Crystal; Symmetry; Case; Theory; Remark; Result
BeO; P63mc; wurtzite structure, in tension along [2-1-10], other stresses relaxed; r2SCAN; -; "ε_trans (⊥ load, ⊥ [0001]) at ε_axial = +1% -0.2 %; ε_trans (⊥ load, ⊥ [0001]) at ε_axial = +2.5% -0.6 %; ε_trans (⊥ load, ⊥ [0001]) at ε_axial = +5% -1.3 %; ε_trans (⊥ load, ⊥ [0001]) at ε_axial = +7.5% -1.9 %; ε_trans (⊥ load, ⊥ [0001]) at ε_axial = +10% -2.6 %; ε_trans (⊥ load, ⊥ [0001]) at ε_axial = +12.5% -3.3 %"
Cu; Fm-3m; ordered alloy with W on 1 of 16 Cu sites, neutral Cu15W cell of symmetry Im-3m, in tension along [110], other stresses relaxed; r2SCAN; -; "transverse strain along [001] at 8.1% tensile strain -8.8 %; transverse strain along [001] at 8.8% tensile strain -9.8 %; transverse strain along [001] at 10% tensile strain -12.1 %"
SnS2; P-3m1; 1T polytype, in tension along [2-1-10], other stresses relaxed; r2SCAN+rVV10; -; "transverse strain along [01-10] at 1% tensile strain -0.2 %; transverse strain along [01-10] at 2.5% tensile strain -0.6 %; transverse strain along [01-10] at 5% tensile strain -1.2 %; transverse strain along [01-10] at 7.5% tensile strain -1.8 %; transverse strain along [01-10] at 10% tensile strain -2.5 %; transverse strain along [01-10] at 12.5% tensile strain -3.1 %"
nickel trialuminide; Pnma; cementite-type structure, axes c < a < b, in tension along [010], other stresses relaxed; r2SCAN; -; "transverse strain along [100] at 1% tensile strain -0.3 %; transverse strain along [100] at 2.5% tensile strain -0.8 %; transverse strain along [100] at 5% tensile strain -2.0 %; transverse strain along [100] at 7.5% tensile strain -3.8 %; transverse strain along [100] at 10% tensile strain -5.7 %"
gallium antimonide; F-43m; tensile loading in the [110] direction, uniaxial stress state; r2SCAN; -; "ε_trans (⊥ load, ⊥ [001]) at ε_axial = +15% 0.1 %; ε_trans (⊥ load, ⊥ [001]) at ε_axial = +17.5% 0.2 %; ε_trans (⊥ load, ⊥ [001]) at ε_axial = +20% 0.3 %; ε_trans (⊥ load, ⊥ [001]) at ε_axial = +20.6% 0.3 %; ε_trans (⊥ load, ⊥ [001]) at ε_axial = +21.2% 0.4 %; ε_trans (⊥ load, ⊥ [001]) at ε_axial = +22.5% 0.5 %"
zirconium nitride; Fm-3m; tensile loading in the [110] direction, uniaxial stress state; r2SCAN; past the first instability in r2SCAN; "transverse strain along [001] at 22.5% tensile strain -4.0 %; transverse strain along [001] at 25% tensile strain -4.4 %; transverse strain along [001] at 27.5% tensile strain -4.8 %; transverse strain along [001] at 30% tensile strain -5.2 %; transverse strain along [001] at 32.5% tensile strain -5.5 %; transverse strain along [001] at 35% tensile strain -5.9 %"
niobium nitride; Fm-3m; [100] compression with full transverse and shear relaxation; r2SCAN; in r2SCAN the structure is unstable, or nearly so, even before it's strained; "transverse strain ε_[010] under an applied compressive strain of 12% 3.1 %; transverse strain ε_[010] under an applied compressive strain of 14% 4.0 %; transverse strain ε_[010] under an applied compressive strain of 16% 4.9 %; transverse strain ε_[010] under an applied compressive strain of 18% 6.4 %; transverse strain ε_[010] under an applied compressive strain of 20% 8.1 %; transverse strain ε_[010] under an applied compressive strain of 22% 9.9 %"
Si; Fd-3m; ordered alloy with Se on 1 of 16 Si sites, neutral Si15Se cell of symmetry R3m, in tension along [111], other stresses relaxed; r2SCAN; "the cell distorts with no load, and only one orientation of that was followed; a metastable form, as the cell has a lower one with no load"; "ε_trans (⊥ load, ⊥ [1-10]) at ε_axial = +15% -2.0 %; ε_trans (⊥ load, ⊥ [1-10]) at ε_axial = +16.3% -2.0 %; ε_trans (⊥ load, ⊥ [1-10]) at ε_axial = +17.5% -2.0 %; ε_trans (⊥ load, ⊥ [1-10]) at ε_axial = +18.1% -2.0 %; ε_trans (⊥ load, ⊥ [1-10]) at ε_axial = +18.8% -1.9 %; ε_trans (⊥ load, ⊥ [1-10]) at ε_axial = +20% -1.8 %"
vanadium disilicide; P6222; C40 crystal, stretched in the [10-10] direction, cell otherwise free to relax; r2SCAN; -; "ε_trans (⊥ load, ⊥ [-12-10]) at ε_axial = +15% -2.2 %; ε_trans (⊥ load, ⊥ [-12-10]) at ε_axial = +17.5% -2.8 %; ε_trans (⊥ load, ⊥ [-12-10]) at ε_axial = +20% -3.5 %"
zirconia; Pca21; polar orthorhombic structure with a > c > b, pulled along [100], all other stress components relaxed to zero; r2SCAN; -; "transverse strain along [010] at 5.6% tensile strain -1.0 %; transverse strain along [010] at 6.2% tensile strain -0.7 %; transverse strain along [010] at 7.5% tensile strain -1.2 %"
MoSi2; P6222; C40 structure, in tension along [2-1-10], other stresses relaxed; r2SCAN; treated as a metal, though r2SCAN gives it a small gap; "transverse strain along [0001] at 1% tensile strain -0.3 %; transverse strain along [0001] at 2.5% tensile strain -0.7 %; transverse strain along [0001] at 5% tensile strain -1.3 %; transverse strain along [0001] at 7.5% tensile strain -1.9 %; transverse strain along [0001] at 10% tensile strain -2.5 %; transverse strain along [0001] at 12.5% tensile strain -3.1 %"
ruthenium monosilicide; Pm-3m; stretched along [100] with all other stress components relaxed to a constant 2 GPa hydrostatic tension, stress and strain in excess of their hydrostatic values; r2SCAN; -; "ε_trans (⊥ load, ⊥ [010]) at ε_axial = +1% -0.2 %; ε_trans (⊥ load, ⊥ [010]) at ε_axial = +2.5% -0.5 %; ε_trans (⊥ load, ⊥ [010]) at ε_axial = +5% -1.0 %; ε_trans (⊥ load, ⊥ [010]) at ε_axial = +7.5% -1.5 %"